DFT results

Formula & Space group & System & Method & Remark & Density of states within about 0.4 eV of the Fermi level [states/eV per atom] \\
\hline
D022 InPd$_{3}$ & - & point defect Lu$_{Pd}$ (site 1 of 2), 6.67% Lu-doped & MS-PBEl & - & 0.391 \\
rhombohedral In$_{3}$RuBa & R$\bar{3}$m, no. 166 & point defect Ir$_{Ru}$, 1/7 substitution & DFT (r2SCAN) & - & 0.514 \\
PtSbAs & P21/c & - & HISS & - & 0.101 \\
tetragonal Hf$_{3}$Ge$_{2}$ & P4/mbm, no. 127 & point defect Sr$_{Hf}$ (4-fold site), 1/18 substitution & DFT-PBEsol & - & 0.632 \\
rhombohedral MoVTi$_{2}$C$_{4}$ & R3m, no. 160 & point defect W$_{V}$, 1/4 substitution & rev-vdW-DF2 & - & 0.363 \\
Pd4Zn2GaSn & P4/mmm & Cd substituting for Zn (14-fold site), 1 in 8 & r2SCAN+rVV10 & - & 0.348 \\
Ta3RuSe8 & Cm & Bi substituting for Se (site 3 of 4), 1 in 16 & DFT (LDA) & doubtful: the cells may differ in a second way, such as a distortion that only some of them made, so their differences needn't come from the stated change & 0.426 \\
tetragonal Ga$_{5}$CoSr & P4/mmm, no. 123 & - & r2SCAN+SOC & - & 0.397 \\
monoclinic SnIn$_{5}$Se$_{6}$ & Cm, no. 8 & widely separated impurity pair & DFT-PBEsol & doubtful: the average over energy may be far from the value at the Fermi level itself, and can even change the other way & 0.192 \\
tetragonal CuBa$_{2}$ZnO$_{4}$ & P4/mmm, no. 123 & - & DFT-PBEsol & - & 0.099 \\
trigonal Al$_{5}$NiSc$_{3}$ & P31m, no. 157 & neutral point defect Ar$_{i}$, periodic cell with 27 atoms & HISS & - & 0.267 \\
cubic PdPtHfSc & F$\bar{4}$3m, no. 216 & neutral point defect V$_{Pd}$, periodic cell with 32 atoms & hybrid DFT (HSE06) & - & 0.594 \\